Cs₂O (space group Pnnm), (001) facet, slab thickness = 4.2 Å / PBEsol / electron affinity χ 1.2 eV; vs experimental value: Cs2O (phase not stated): electron affinity 0.6 eV (approximate, layer in S-1 photocathode)
CuPt-ordered Al₀.₅Ga₀.₅As / GFN1-xTB (tight binding) / V/N 23 Å³/atom
α-cristobalite-like CO2 (space group P41212), (001) surface, 16.9 Å film / LDA / electron affinity χ 3.9 eV
AlGa₅N₅P (space group P3m1) / PBEsol+D3(BJ) (remark: doubtful: it includes the strain energy of another functional's geometry) / ΔHf -0.5 eV per atom